{"compound": "GaNbO4", "space_group": "P2/c", "system": "(010) surface, 16.7 Å film", "method": "HISS+SOC", "E_vac − E_CBM [eV]": 3.88}
{"compound": "In5P4Sb", "space_group": "I-4m2", "method": "MACE-MPA-0 (machine-learned potential)", "bulk elastic modulus [GPa]": 60}
{"compound": "I3 In1 Sn1", "space_group": "C2/m", "system": "(110)-oriented surface, film thickness 17.2 Å", "method": "SOGGA", "remark": "doubtful: it includes the strain energy of another functional's geometry", "surface energy γ [J/m2]": 0.15}
{"compound": "barium chromate(V)", "space_group": "R-3m", "system": "lanthanum incorporated on the barium sublattice (6-fold site), 1-in-6 replacement", "method": "r²SCAN", "remark": "doubtful", "substitution energy E_sub [eV]": -1.54}
{"compound": "C40 chromium disilicide", "system": "hafnium incorporated on the chromium sublattice, 1-in-9 replacement", "method": "HSE", "remark": "doubtful: it includes the strain energy of another functional's geometry", "substitution energy E_sub [eV]": 0.58}
{"compound": "scandium(III) telluride", "space_group": "C2/m", "system": "(010)-oriented surface, film thickness 18.2 Å", "method": "LDA", "remark": "doubtful: it includes the strain energy of another functional's geometry", "surface energy γ [J/m2]": 0.49}
{"compound": "ordered Mg0.5Zn0.5O", "space_group": "Pmma", "system": "(100)-oriented surface, film thickness 6.4 Å", "method": "r2SCAN+D4", "E_vac − E_CBM [eV]": 2.43}
{"compound": "Cs2PbCl2Br2", "space_group": "I4/mmm", "method": "PET-OMAD-S (machine-learned potential)", "volume per atom [Å³/atom]": 39.9}
{"compound": "Ag1 Hf1 Mg1 Zn1", "space_group": "F-43m", "method": "LDA", "remark": "doubtful", "density of states N(E) averaged over approximately E_F ± 0.4 eV [states/eV per atom]": 0.385}
{"compound": "Ag1 Cd2 In2 Na1 S6", "space_group": "Pm", "method": "GGA-PBEsol", "remark": "doubtful: the gap is so narrow that the bands may be inverted", "average electron effective mass [m₀]": 0.12}
{"compound": "Au1 Cu4 Sn1", "space_group": "F-43m", "system": "neutral gold vacancy defect, 24-atom host supercell", "method": "vdW-DF2", "density of states N(E) averaged over approximately E_F ± 0.4 eV [states/eV per atom]": 0.409}
{"compound": "In2 Sn7", "space_group": "P-31m", "system": "(10-10)-oriented surface, film thickness 14.8 Å", "method": "MACE-MPA-0 (machine-learned potential)", "surface energy γ [J/m2]": 0.32}